## bare Cu(111), surface Cu atom (bonded to 9 Cu, and to C and Al of the adsorbate; 0.2 Å above the adsorbate-free surface's top heavy atom) beside intact adsorbed AlMe3, coverage 1.14 per nm²
r2SCAN on r2SCAN+rVV10 geometries results
Bader atomic charge q(Cu) in the electronic ground state: 0.02 e
q_Bader(Cu) with the core hole (hole charge included): 0.56 e